DFT results

Compound & System & Functional & Remark & Result \\
\hline
amorphous SiO2 with 4.1 OH per nm² & reaction O-H* + MoO2Br2 → O-MoO2Br* + HBr, 1.45 nm² cell & ωB97M-V//r2SCAN+rVV10 & r2SCAN+rVV10 missed its lab check on barriers; one patch of a glass that a learned potential made; the slab has a lower form & activation barrier (from the adsorbed state) 0.87 eV; transition-state energy (relative to the separated reactants) 0.01 eV \\
low-density a-InGaZnO4 (ρ = 5.24 g/cm³) & O atom (neighbours Ga at 1.81 Å (which has 3 O), Zn at 1.94 Å (4 O), Zn at 1.95 Å (4 O); 2.88 Å from the defect) at an O vacancy (charge +1; the missing O was bonded to 2 Ga and 1 Zn; nearest metals Ga at 1.7 Å, Ga at 1.8 Å, Zn at 3.3 Å, Ga at 3.9 Å and In at 3.9 Å) & LAK on r2SCAN geometries & a learned potential made the glass; this form is never the stable one in HSE06 & net s spin on the atom (in its PAW sphere) 0.005 electrons; net p spin on the atom (in its PAW sphere) 0.057 electrons \\
bare Ru(0001) surface & reaction Mo(MeCp)(CO)2(NO) → Mo(MeCp)(CO)(NO)* + CO* (Mo(MeCp)(CO)2(NO) = dicarbonyl(methylcyclopentadienyl)(nitrosyl)molybdenum), 1.01 nm² supercell & r2SCAN+rVV10 & a structure isn't fully relaxed & Mo-C distance at the transition state (a bond that the reaction breaks) 2.66 Å; lower bound on the transition state's imaginary frequency 101 cm-1; zero-point correction to the transition-state energy (relative to the separated reactants) -0.06 eV \\
amorphous HfO2 with 6.7 OH per nm² & reaction O-H* + RuCp2 → O-Ru(C5H5)* + CpH (RuCp2 = bis(cyclopentadienyl)ruthenium), 1.19 nm² cell, gas at 10 Pa & transition-state theory on ωB97M-V//r2SCAN+rVV10 & not checked against measurements; one patch of a glass that a learned potential made & Arrhenius activation energy of desorption of the gaseous product (250 °C) 0.89 eV; log10 of the rate constant of desorption of the gaseous product in s⁻¹ (250 °C) 9.4 \\